InGaSe2 [P-3m1], iron substituting for gallium (Fe_Ga), 12.5% Fe doping, -1.2% biaxial strain in the (0001) plane by vdW-DF-cx (remark: doubtful) => net spin moment of the cell 3 μB, largest spin moment on one atom 2.847 μB
HfZrSeS3O2, 2D form, -2% in-plane biaxial strain by DFT-HSE06 (remark: doubtful) => ionization potential 5.59 eV
Al3PAs2 [P3m1], (11-20) surface, 6.0 Å thick film by DFT-PBE => surface energy 0.80 J/m2
AuCuSn8 [C222], (010) surface, 17.7 Å film by DFT-PBE => surface energy 0.33 J/m2
AlIn5As6 [Cm], (010) surface, 12.7 Å thick film by RPBE => electron affinity 3.90 eV
In4TeSeS2 [Cm], 2D form, thickness 1 layer by r2SCAN+rVV10 (remark: doubtful) => electron affinity 4.34 eV
rutile VO2 [P42/mnm], (100) surface, 9.1 Å film by DFT-r2SCAN (remark: doubtful: it includes the strain energy of another functional's geometry) => surface energy 0.76 J/m2
B2 LiAg, (110) surface, 6.7 Å thick film by DFT-r2SCAN (remark: doubtful) => density of states within about 0.2 eV of the Fermi level 0.283 states/eV per atom
Lu2Pd2In [P4/mbm], (100) surface, 11.3 Å film by SCAN => work function 3.36 eV
4H-CdI2 [P63mc], sheet, 2 layers by DFT (LDA) => electron affinity 4.13 eV
VSiC2 [R3m], (11-20) surface, 9.3 Å thick film by DFT-PBEsol => calculated band gap 0.00 eV
W2MoSi6 [C222], (001) surface, 6.6 Å film by DFT-PBEsol => mean distance to the nearest neighbour 2.518 Å, distance between the film's outermost nuclei 4.527 Å, shortest distance between two atoms 2.443 Å
Si5Ge3 [P1], neutral germanium monovacancy (V_Ge) (site 3 of 3), 32-atom cell, Ge-rich growth conditions by vdW-DF-cx (remark: doubtful: it includes the strain energy of another functional's geometry) => formation energy 2.40 eV
In2SeS [R3m], 2D form, 4-layer-thick film by DFT-HSE06 => calculated band gap 1.68 eV
wurtzite AlN [P63mc], tin substituting for aluminum (Sn_Al), 1-in-24 replacement by DFT (LDA) => net spin moment of the cell 0.924 μB, largest spin moment on one atom 0.174 μB
SnGe4STe4 [Cm], (010) surface, 4.2 Å thick film by DFT (LDA) => ionization potential 5.01 eV
Co5Ge2Si3 [C2/m], (100) surface, 12.0 Å thick film by DFT-PBEsol => density of states within about 0.2 eV of the Fermi level 0.610 states/eV per atom
Ta2W2Mo [R3m] by DFT-PBEsol => lattice constant a 4.518 Å, lattice constant c 13.79 Å
Hf2Ge [I4/mcm] by r2SCAN+rVV10 => density of states within about 0.4 eV of the Fermi level 0.367 states/eV per atom
CdZrO3 [R32] by MACE-MPA-0 (machine-learned potential) => volume 13.9 Å³/atom
Ag2PdO2 [Immm], (010) surface, 11.4 Å film by DFT (LDA) => work function 5.30 eV
MnPtSb [F-43m], (110) surface, 6.6 Å film by DFT-PBEsol (remark: doubtful: it includes the strain energy of another functional's geometry) => surface energy 1.36 J/m2
AgCuNiSn [F-43m], (110) surface, 4.4 Å film by DFT-PBE => work function 4.20 eV
Ga6Al2AsP5Sb2 [Pm] by B3LYP (remark: doubtful: it includes the strain energy of another functional's geometry) => energy of mixing from Ga3AlAs3Sb and Ga3AlP3Sb in the R3m structure 0.589 meV/atom